formula  method  remark  thermochemical threshold energy at 0 K [eV]
F⁻ production by DEA to gas-phase SF₅Br with SF₄Br as the neutral fragment  B2GP-PLYP-D3(BJ)//ωB97X-D3(BJ)  not checked against measurements; a species has a lower, rearranged form  0.81
dissociative attachment (e + Rh(PF₃) → PF₃⁻ + Rh, gas phase)  r2SCAN-D4//ωB97X-D3(BJ)  not checked against measurements; a ground state's spin is unsure; an atom's spin-orbit lowering may be too small  2.50